Compound	Case	Functional	Remark	Result
slab of Si(111) whose top-layer atoms are each capped with one H	etch step (*Si)Si(OH)3 + HCl(g) → *SiH + SiCl(OH)3(g) (HCl breaking the last Si-Si back bond), supercell cross-section 1.15 nm²	transition-state theory on HSE06-D3(BJ)//r²SCAN+rVV10 with a ωB97M-V cluster correction	r2SCAN+rVV10 missed its lab check on barriers	log10 of the reaction rate per free site in s⁻¹ from the gas phase at 1 Torr and 25 °C -17.8; log10 of the reaction rate per free site in s⁻¹ from the gas phase at 1 Torr and 250 °C -9.4; log10 of the reaction rate per free site in s⁻¹ from the gas phase at 1 Torr and 600 °C -4.9; log10 of the forward rate constant (s⁻¹) at 25 °C, starting from the adsorbed reactant -13.3; log10 of the forward rate constant (s⁻¹) at 250 °C, starting from the adsorbed reactant -2.8; log10 of the forward rate constant (s⁻¹) at 600 °C, starting from the adsorbed reactant 2.8
α-quartz SiO2(0001) slab terminated with 9.7 fluorine atoms per nm²	etch step (*O)2SiF2 + CF4(g) → (*O)SiF3 + *OCF3 (CF4 breaking the Si-O back bond), supercell cross-section 1.44 nm²	transition-state theory on r²SCAN+rVV10	this method missed its lab check on barriers	log10 of the reaction rate per free site in s⁻¹ from the gas phase at 1 Torr and 25 °C -59.8; log10 of the reaction rate per free site in s⁻¹ from the gas phase at 1 Torr and 250 °C -33.7; log10 of the reaction rate per free site in s⁻¹ from the gas phase at 1 Torr and 600 °C -19.6; log10 of the forward rate constant (s⁻¹) at 25 °C, starting from the adsorbed reactant -53.0; log10 of the forward rate constant (s⁻¹) at 250 °C, starting from the adsorbed reactant -25.7
pristine NiSi(010) (Pnma, b < a, c)	etch step SF6(g) → 2 F (each on 1 Si) + SF4 (on 1 Ni), where the SF4 is held only through its F, with no bond from its S to the surface (SF6 breaking its S-F bond), 1.13 nm^2 surface supercell	transition-state theory on r²SCAN+rVV10	not checked against measurements; a structure isn't fully relaxed; the surface is metastable, as it has a lower form	log10 of the reaction rate per free site (s⁻¹) from the gas at 1 Torr and 25 °C 1.7; log10 of the reaction rate per free site (s⁻¹) from the gas at 1 Torr and 250 °C 2.7; log10 of the reaction rate per free site (s⁻¹) from the gas at 1 Torr and 600 °C 3.4; base-10 logarithm of the forward rate constant in s⁻¹ at 25 °C, with the adsorbed state as the initial state 8.3; base-10 logarithm of the forward rate constant in s⁻¹ at 250 °C, with the adsorbed state as the initial state 10.6; base-10 logarithm of the forward rate constant in s⁻¹ at 600 °C, with the adsorbed state as the initial state 11.9
Si0.5Ge0.5(100), with OH on each dimer's Si and H on its Ge, on alternate sides of the row	etch step (*Ge)2(*GeH)Si(OH) + HF(g) → (*Ge)2(*GeH)SiF + H2O(g) (HF replacing OH), at the Si that starts bonded to O at 1.66, Ge at 2.39, Ge at 2.39 and Ge at 2.46 Å, whose 1.66 Å bond breaks, 1.22 nm² cell	transition-state theory on HSE06-D3(BJ)//r²SCAN+rVV10 with a ωB97M-V cluster correction	r2SCAN+rVV10 missed its lab check on barriers; one random arrangement of the alloy	log10 of the reaction rate per free site in s⁻¹ from the gas phase at 1 Torr and 25 °C -7.7; log10 of the reaction rate per free site in s⁻¹ from the gas phase at 1 Torr and 250 °C -3.5; log10 of the reaction rate per free site in s⁻¹ from the gas phase at 1 Torr and 600 °C -1.2; log10 of the forward rate constant (s⁻¹) at 25 °C, starting from the adsorbed reactant -7.2; log10 of the forward rate constant (s⁻¹) at 250 °C, starting from the adsorbed reactant 1.2; log10 of the forward rate constant (s⁻¹) at 600 °C, starting from the adsorbed reactant 5.5
β-Si3N4(0001) with a mixed termination of 6.0 NH and 6.0 F per nm²	etch step (*N)2(*NH)SiF + CHF3(g) → (*N)2SiF2···*NH(CHF2) (CHF3 adding across the Si-N back bond (to *NH)), supercell cross-section 1.50 nm²	transition-state theory on HSE06-D3(BJ)//r²SCAN+rVV10	r2SCAN+rVV10 missed its lab check on barriers	log10 of the reaction rate per free site in s⁻¹ from the gas phase at 1 Torr and 25 °C -64.7; log10 of the reaction rate per free site in s⁻¹ from the gas phase at 1 Torr and 250 °C -36.9; log10 of the reaction rate per free site in s⁻¹ from the gas phase at 1 Torr and 600 °C -21.9; log10 of the forward rate constant (s⁻¹) at 25 °C, starting from the adsorbed reactant -56.8; log10 of the forward rate constant (s⁻¹) at 250 °C, starting from the adsorbed reactant -27.9
hydroxylated monoclinic ZrO2(-111), with 2.3 terminal OH, 2.3 bridging OH and 2.3 H2O per nm²	reaction O-H* + GaMe3 → O-GaMe2* + CH4 (first ligand exchange), periodic surface cell, 1.33 nm²	transition-state theory on r²SCAN+rVV10	this method missed its lab check on barriers	log10 of the reaction rate per free site in s⁻¹ from the gas at 1 Torr and 200 °C 3.8; log10 of the reaction rate per free site in s⁻¹ from the gas at 1 Torr and 300 °C 3.1; log10 of the reaction rate per free site in s⁻¹ from the gas at 1 Torr and 400 °C 2.6
otherwise hydrogen-covered GaN(0001) surface	reaction NH3(g) + C2H5* → NH2* + C2H6(g) (exchange with a surface group; the molecule's H atom bonds to the surface group's C atom, and the rest of the molecule stays on the surface) at a surface Ga atom, H adatoms at 0.75 per surface atom, one of them on an adjacent Ga, 1.05 nm² cell	transition-state theory on rev-vdW-DF2//r²SCAN+rVV10	not checked against measurements	log10 of the reaction rate per free site in s⁻¹ from the gas at 1 Torr and 700 °C 1.7; log10 of the reaction rate per free site in s⁻¹ from the gas at 1 Torr and 900 °C 1.9; log10 of the reaction rate per free site in s⁻¹ from the gas at 1 Torr and 1100 °C 2.0; base-10 logarithm of the rate constant (s⁻¹) at 700 °C, with the adsorbed state as the initial state 3.9; base-10 logarithm of the rate constant (s⁻¹) at 900 °C, with the adsorbed state as the initial state 5.4; base-10 logarithm of the rate constant (s⁻¹) at 1100 °C, with the adsorbed state as the initial state 6.4
Cl-passivated Ge(111)	reaction GeH4(g) + Cl* → H* + GeH3Cl(g) (exchange with a surface group; the two bonds swap partners) at a surface Ge atom, periodic surface cell, 1.25 nm²	transition-state theory on rev-vdW-DF2//r²SCAN+rVV10	not checked against measurements	log10 of the reaction rate per free site in s⁻¹ from the gas at 1 Torr and 300 °C -11.3; log10 of the reaction rate per free site in s⁻¹ from the gas at 1 Torr and 400 °C -9.2; log10 of the reaction rate per free site in s⁻¹ from the gas at 1 Torr and 500 °C -7.6